Computed values

tungsten molybdenum nitride W₂MoN₃ in No. 156, substitutional Zr on the W site (site 1 of 4), 25% Zr-doped; DFT-PBE; density of states N(E) averaged over approximately E_F ± 0.4 eV: 0.665 states/eV per atom
cobalt nickel arsenide CoNiAs₂ in No. 164, (11-20)-oriented surface, film 9.0 angstroms in thickness; DFT-PBEsol (remark: doubtful: it includes the strain energy of another functional's geometry); surface energy per unit area: 1.27 J m-2
orthorhombic calcium chloride in No. 58, (001)-oriented surface, film 6.2 angstroms in thickness; DFT-PBEsol; CBM depth below vacuum: 1.74 eV
silicon dioxide in No. 9, (010)-oriented surface, film 13.1 angstroms in thickness; Tersoff (force field); surface energy per unit area: 1.64 J m-2; vs lab value: SiO2 (phase not stated): mean surface energy = 0.3 J/m²